amorphous SiO2 with 2.1 OSiMe3 and 2.1 OH per nm², etch step (*O)3Si(OH) + HCl(g) → (*O)3SiCl + H2O(g) (HCl replacing OH), at the Si that starts bonded to O at 1.60, O at 1.61, O at 1.62 and O at 1.65 Å, whose 1.62 Å bond breaks, 1.45 nm² cell | r2SCAN+rVV10 (remark: one patch of a glass that a learned potential made; one site of one small amorphous model) | slab HOMO energy vs. vacuum before the reaction step -7.00 eV | slab LUMO energy vs. vacuum before the reaction step -1.40 eV | E_HOMO − E_vac of the slab (after the step, any gaseous product desorbed) -6.98 eV | E_LUMO − E_vac of the slab (after the step, any gaseous product desorbed) -1.31 eV
amorphous InGaZnO_x (In/Ga/Zn molar ratio 2/3/1), In atom (with a share of the trapped electrons; neighbours O at 2.12, 2.25, 2.26 and 2.37 Å; nearest metal Ga at 2.51 Å; 3.59 Å from the defect) at interstitial H (charge -1; as a hydroxyl; nearest metals Zn at 2.3 Å, Zn at 2.4 Å, In at 2.6 Å, Ga at 2.6 Å and Ga at 2.7 Å) | r2SCAN ΔSCF (remark: not checked against measurements; a learned potential made the glass; metals trap two of the electrons, and in HSE06 such forms are almost never as stable as charge +1; includes a lasting rearrangement of the glass; without the cell's charged background, about 0.2 eV higher per unit of positive charge) | In 3d XPS binding energy shift vs. the mean over In atoms in the defect-free film -0.34 eV
gas-phase ligand exchange between WO(CH3)Cl3 and Al(CH3)3 to form WO(CH3)2Cl2 and Al(CH3)2Cl | ωB97X-D3(BJ) | W–C internuclear separation for the new bond in the first-listed product 2.15 Å | Mayer bond order between the newly bonded W and C atoms in the first product 1.02 | q_W (Hirshfeld, product 1) 0.70 e | d(Al–Cl) of the new bond in the second product 2.11 Å | Mayer bond index for the Al-Cl bond formed in the second product 1.14 | Al Hirshfeld charge (product 2) 0.58 e
one HF molecule on free-standing monolayer h-BN with a 13-atom hole (the three rings about one B) whose 9 rim atoms each carry one H, activated complex for permeation | HSE06-D3(BJ) on r2SCAN+rVV10 geometries | theoretical zone-center energy gap in a periodic sheet of 92 atoms 5.56 eV
Si(111) slab with every first-layer Si singly terminated by H, O atom (in C2H2F3O2; bonded to C, and to Si of the surface) of reacted CF3COOH (turned into C2H2F3O2 (with H from the slab, on Si)), coverage 0.87 × 10¹⁴ cm⁻² | r2SCAN+rVV10 (remark: other products may be lower) | internuclear distance of the oxygen-carbon bond 1.40 Å | length of the O-Si bond to the substrate 1.68 Å | height h above the top non-H atom of the adsorbate-free slab 1.7 Å
(110) ZnF2, ligand transfer F* + CCl4 → Cl* + CFCl3, which hands Cl to a top Zn atom (originally bonded to 5 F), 1.65 nm² slab cell | r2SCAN+rVV10 | zero-point energy change upon adsorption prior to reaction 0 eV | zero-point correction to ΔEr, non-interacting reactants to non-interacting products 0.02 eV
non-crystalline Ga-Zn oxide of metal composition Ga:Zn = 2:1, O atom (bonded to 3 Ga; to 4 Ga without the defect; 2.48 Å from the defect) at an O vacancy holding one H (charge +1; as H on metal; the missing O was bonded to 2 Ga and 1 Zn; nearest metals Ga at 1.6 Å, Zn at 1.9 Å, Ga at 2.1 Å, Zn at 3.4 Å and Zn at 3.7 Å) | DFT (r2SCAN) (remark: not checked against measurements; a learned potential made the glass; without the cell's charged background, about 0.2 eV higher per unit of positive charge; with the core hole its sign may differ) | O 1s XPS binding energy shift (initial-state approximation) referenced to the mean of all O sites in the defect-free film -0.73 eV | ΔEB(O 1s, initial state) with respect to the same site in the defect-free cell -0.38 eV
wurtzite GaN [P63mc], In on Ga's site next to Li on Ga's site, charge 0, spin 1, about C1 symmetry, nucleus: N with 3 Ga at 1.94 to 1.95 Å and 1 Li at 2.24 Å, 3.55 Å from the atom with the most spin | hybrid DFT (HSE06) | ¹⁴N A-tensor eigenvalue of smallest magnitude -3.64 MHz | ¹⁴N A-tensor eigenvalue of intermediate magnitude -4.13 MHz | largest-magnitude principal component of the nitrogen-14 hyperfine interaction 48.1 MHz | core contribution to A_iso(¹⁴N) -17.7 MHz
hafnon (hafnium silicate), tin substitutional on hafnium, spin-1/2 center with charge +1 and roughly C1 symmetry | PBEsol on HSE06 geometries | N↑ − N↓ summed over all Hf atoms -0.02 electrons | N↑ − N↓ summed over all O atoms 1.03 electrons | N↑ − N↓ summed over all Si atoms -0.01 electrons | N↑ − N↓ summed over all Sn atoms 0.00 electrons
tungsten [Im-3m], ordered alloy with Hf on 1 of 16 W sites, uncharged W15Hf ordered cell, symmetry Pm-3m, pulled along [100] under uniaxial stress | DFT-PBEsol | tensile stress (true) at 15% extension 29.3 GPa | tensile stress (true) at 17.5% extension 29.0 GPa | tensile stress (true) at 20% extension 26.5 GPa
SiI3CH3* → CH3* + SiI3* on the Si-terminated HfSi(210) surface (b < c < a) | r2SCAN+rVV10//rev-vdW-DF2 (remark: not checked against measurements; an adsorbate has partly split) | ΔEr (each adsorbed species calculated separately) 0.27 eV
hydroxylated wurtzite ZnO(0001) (5.6 bridging OH/nm²), C atom (in C3H9O3Sn; bonded to 3 H and O; one of 3 alike) of the adsorbed product of the step O-H* + Sn(OMe)4 → O-Sn(OMe)3* + MeOH, coverage 0.92 × 10¹⁴ cm⁻² | r2SCAN on r2SCAN+rVV10 geometries (remark: the slab has an unscreened polarization field; the product may have lower forms) | Bader atomic charge q(C) in the electronic ground state 0.61 e | C Bader charge (core-hole state, incl. hole charge) -0.55 e | change in adsorbate Bader electron population from the ground state to the core-hole state (overestimates electron transfer) 0.15 | full span of initial-state C 1s XPS shifts within the set of like atoms (highest − lowest) 0.44 eV